Computed values

We ran HSE06-D3(BJ)//r2SCAN+rVV10 on the reaction Al(hfac)3* → Al vacancy + Al(hfac)3(g) at a top Al atom (originally bonded to 5 F) on amorphous AlF3 (1.39 nm² cell) (remark: not checked against measurements; a state may be metastable; crowded by its periodic images; one site of one small amorphous model) and found that its desorption energy of the etch product is 2.24 eV.
When the reaction Hf(NH3)2* + 4 F* → Hf vacancy + HfF4(NH3)2(g) at a top Hf atom (originally bonded to 6 F) on amorphous HfF4 (lateral cell area of 1.39 nm²) is calculated with r2SCAN+rVV10 (remark: not checked against measurements; one site of one small amorphous model), the desorption energy of the etch product is 3.87 eV.
When the reaction Hf(hfac)* + 3 F* → Hf vacancy + HfF3(hfac)(g) at a top Hf atom (originally bonded to already come out onto the surface, 6.3 Å from its site, and has 6 F) on fluorinated monoclinic HfO2(-111) surface at a F coverage of 18.3 nm⁻² (rebuilt surface structure, A_cell = 1.31 nm²) is calculated with rev-vdW-DF2//r2SCAN+rVV10 (remark: not checked against measurements; the surface has many rebuilt forms, and lower ones may exist; the surface is metastable, as it has a lower form), the desorption energy of the etch product is 2.30 eV.
When the reaction Zr(HCOO)4* → Zr vacancy + Zr(HCOO)4(g) at a top Zr atom (originally bonded to 6 F) on β-ZrF4(100) (1.54 nm² cell) is calculated with HSE06-D3(BJ)//r2SCAN+rVV10 (remark: not checked against measurements; a state may be metastable), the desorption energy of the etch product is 4.05 eV.
When the reaction AlCl3(py)2* + 3 H* (on O) → Al vacancy holding 3 H + AlCl3(py)2(g) (py = pyridine) at a top Al atom (originally bonded to 3 O) on clean α-Al2O3(0001) (lateral cell area of 1.37 nm²) is calculated with r2SCAN+rVV10 (remark: not checked against measurements; a state may be metastable; crowded by its periodic images), the desorption energy of the etch product is 2.70 eV.
When the reaction Hf(CH3)3* + F* → Hf vacancy + HfF(CH3)3(g) at a top Hf atom (originally bonded to 6 F) on amorphous HfOF2 (lateral cell area of 1.39 nm²) is calculated with rev-vdW-DF2//r2SCAN+rVV10 (remark: not checked against measurements; one site of one small amorphous model), the desorption energy of the etch product is 1.85 eV.